First-principles data

Compound  Symmetry  Functional  Indium 5s density of states at the Fermi energy per eV per indium atom  Indium 5p density of states at the Fermi energy per eV per indium atom  tin 5s density of states at the Fermi energy per eV per tin atom  tin 5p density of states at the Fermi energy per eV per tin atom  Bismuth 6s density of states at the Fermi energy per eV per bismuth atom  Bismuth 6p density of states at the Fermi energy per eV per bismuth atom
intermetallic In7SnBi5  Cm  r2SCAN+rVV10  0.096  0.31  0.097  0.34  0.046  0.41